{"compound": "amorphous In-Zn oxide (In:Zn = 1:2)", "system": "Zn atom (bonded to 4 O at 1.91 to 2.14 Å), defect-free, quenched sample 2", "method": "r²SCAN", "remark": "such values missed their lab check; a learned potential made the glass", "⁶⁷Zn quadrupole coupling constant (C_Q) [MHz]": 26.5, "EFG tensor asymmetry": 0.52}